When a native oxygen interstitial in monoclinic gallium oxide is calculated with r2SCAN with HSE06 band edges (remark: further charges may be stable), the transition level above valence band (-1/-2) is 3.16 eV and the transition level below conduction band (-1/-2) is 1.02 eV.
When a nitrogen dopant on a sulfur site in Tl2SiS3 (P-1, triclinic) (on the 2i (0.48, 0.75, 1.0) site) is calculated with r2SCAN+rVV10 with HSE06 band edges (remark: further charges may be stable), the transition level above valence band (0/-1) is 0.47 eV and the transition level below conduction band (0/-1) is 2.17 eV.
When S vacancy in 2H-MoSeS (P63mc) is calculated with r2SCAN+rVV10 with HSE06 band edges, the transition level above valence band (0/-1) is 1.00 eV and the transition level below conduction band (0/-1) is 0.37 eV.
We ran HSE06 on a boron dopant on a carbon site adjacent to a boron dopant on a silicon site in 4H-silicon carbide (P63mc, hexagonal) and found that its transition level above valence band (0/-1) is 1.42 eV, its transition level below conduction band (0/-1) is 1.72 eV, its transition level above valence band (-1/-2) is 1.75 eV and its transition level below conduction band (-1/-2) is 1.39 eV.
We ran r2SCAN+rVV10 with HSE06 band edges on Al on Si's site in Ag2ZnSiTe4 (I-4) and found that its transition level above valence band (0/-1) is 0.04 eV and its transition level below conduction band (0/-1) is 1.51 eV.
We ran r2SCAN with HSE06 band edges on an oxygen monovacancy in Li2TaNbO6 (R3, rhombohedral) (Wyckoff position 9b at (0.05, 0.34, 0.78)) (remark: further charges may be stable) and found that its transition level above valence band (+2/+1) is 4.17 eV, its transition level below conduction band (+2/+1) is 0.93 eV, its transition level above valence band (+1/0) is 4.39 eV and its transition level below conduction band (+1/0) is 0.71 eV.
When a carbon dopant on an arsenic site in MgSnAsP (I212121, orthorhombic) is calculated with r2SCAN+rVV10 with HSE06 band edges, the transition level above valence band (0/-1) is 0.04 eV and the transition level below conduction band (0/-1) is 1.67 eV.
When a nitrogen monovacancy in sinoite (disilicon dinitride oxide) is calculated with r2SCAN (remark: v_N can rearrange into a lower defect), the transition level above valence band (-1/-2) is 5.38 eV.
When a zirconium-on-palladium antisite defect in Bi2PdZrO6 (C2, monoclinic) is calculated with HSE06 (remark: further charges may be stable), the transition level above valence band (+2/+1) is 1.61 eV and the transition level below conduction band (+2/+1) is 1.00 eV.
We ran r2SCAN+rVV10 with HSE06 band edges on a magnesium dopant on a gallium site in Cu3Ga3Te4Se2 (C2, monoclinic) (multiplicity 4, Wyckoff letter c, fractional position 0.04, 0.5, 0.79) and found that its transition level above valence band (0/-1) is 0.03 eV and its transition level below conduction band (0/-1) is 1.28 eV.
We ran HSE06 on a nitrogen dopant on an oxygen site in orthorhombic CaGe2O5 (4h site at (0.16, 0.07, 0.5)) (remark: further charges may be stable) and found that its transition level above valence band (0/-1) is 2.53 eV and its transition level below conduction band (0/-1) is 2.34 eV.
We ran HSE06 on Fe on Hf's site in Ba2HfTiO6 (P4mm) and found that its transition level above valence band (+2/+1) is 0.27 eV, its transition level below conduction band (+2/+1) is 3.78 eV, its transition level above valence band (+1/0) is 0.46 eV, its transition level below conduction band (+1/0) is 3.59 eV, its transition level above valence band (0/-1) is 0.53 eV and its transition level below conduction band (0/-1) is 3.52 eV.
When F on Te's site in AgCd2AlTe4 (I-42m) is calculated with HSE06, the transition level above valence band (+1/-1) is 1.24 eV and the transition level below conduction band (+1/-1) is 0.58 eV.
We ran DD-RSH-CAM on a native fluorine interstitial in SrTe2F10 (C2/c, monoclinic) (remark: further charges may be stable) and found that its transition level above valence band (+1/-1) is 4.05 eV and its transition level below conduction band (+1/-1) is 5.01 eV.
We ran HSE06 on a tellurium monovacancy in α-gallium germanium telluride (remark: further charges may be stable) and found that its transition level above valence band (0/-2) is 0.62 eV and its transition level below conduction band (0/-2) is 0.28 eV.
We ran r2SCAN with HSE06 band edges on Se vacancy in Sc4SeS5 (C2/m) (remark: further charges may be stable) and found that its transition level above valence band (+2/+1) is 0.92 eV, its transition level below conduction band (+2/+1) is 0.07 eV, its transition level above valence band (+1/0) is 0.97 eV and its transition level below conduction band (+1/0) is 0.02 eV.